Simulation summary

| Compound | System | Theory | Remark | Result |
|---|---|---|---|---|
| rutile tin(IV) oxide | boron substituting for tin, with the pure elements as reservoirs | HSE06 hybrid DFT | not checked against measurements | formation energy ΔE_f with the Fermi level at the center of the bandgap 3.02 eV; favored charge state for the Fermi level at the gap center -1 e; charge-state +3 formation energy (E_F at the VB maximum) -0.04 eV; charge-state +2 formation energy (E_F at the VB maximum) 0.60 eV; charge-state 0 formation energy (E_F at the VB maximum) 3.05 eV; charge-state -1 formation energy (E_F at the VB maximum) 4.45 eV |
| the gas-phase reaction GeMe4 + H2S → GeMe3(SH) + CH4 | - | r²SCAN-D4//PBE0-D3(BJ) | not checked against measurements | reaction enthalpy ΔH_r at T = 298 K -74.0 kJ/mol |